{"formula": "Zr₂SSe₃", "sg": "P3̄m1", "case": "P3̄m1 ordered phase, 12% dissimilar pairs", "xc": "optB88-vdW", "remark": "doubtful: it includes the strain energy of another functional's geometry", "E_form [eV atom⁻¹]": -1.54}
{"formula": "Ru2Al9", "sg": "P21/c", "case": "at 6 GPa", "xc": "PBE", "first-shell Ru bond distance (max.) [angstrom]": 2.553, "change in cell volume [%]": -5.320}
{"formula": "La₂MnCoSi₂", "sg": "P4̄m2", "case": "+2% equibiaxial strain in (001), other strain components zero", "xc": "PBE", "mean NN distance [angstrom]": 2.601, "minimum first-shell coordination distance d_min of Mn [angstrom]": 2.380, "first-shell Mn bond distance (max.) [angstrom]": 2.380}
{"formula": "PbFCl-type ZrOS", "case": "-2% uniaxial strain parallel to [110]", "xc": "PBEsol", "calculated band gap E_g [eV]": 0.52}
{"formula": "antifluorite Mg₂Ge", "sg": "Fm3̄m", "xc": "LDA", "remark": "doubtful: the gap is so narrow that the bands may be crossed or inverted", "calculated band gap E_g [eV]": 0.14, "measured": "band gap 0.55 eV (cubic)"}
{"formula": "ZrP₂", "sg": "Pnma", "case": "+1% uniaxial strain parallel to [010]", "xc": "RPBE", "density of states within about 0.4 eV of the Fermi energy [states/eV per atom]": 0.172}
{"formula": "MnCoSn4", "sg": "I422", "case": "+2.25% biaxial strain in the (110) plane", "xc": "PBE", "remark": "doubtful", "ε_zz (z normal to the (110) plane) [%]": -1.072}
{"formula": "RuNiSi₂", "sg": "P4/mmm", "case": "at 6 GPa", "xc": "PW91", "density of states within about 0.2 eV of the Fermi energy [states/eV per atom]": 0.317, "average Fermi velocity [10⁵ m/s]": 4.970}
{"formula": "Si₂GeO₆", "sg": "C222", "case": "+1.6% uniaxial strain parallel to [100]", "xc": "PBE", "strain energy per atom [meV atom⁻¹]": 1.335, "uniaxial stress (+ tensile, − compressive) [GPa]": 1.937}
{"formula": "SbB₅N₆", "sg": "R32", "xc": "PET-OMat-S (machine-learned potential)", "remark": "doubtful: it includes the strain energy of another functional's geometry", "E_form [eV atom⁻¹]": -0.50}
{"formula": "Hf₃B₂", "sg": "P6₃/mmc", "xc": "PBE", "atomic volume [Å3/atom]": 17.0}
{"formula": "Y₃ScO₆", "sg": "R3", "xc": "MACE-MPA-0 (machine-learned potential)", "E_form [eV atom⁻¹]": -3.66}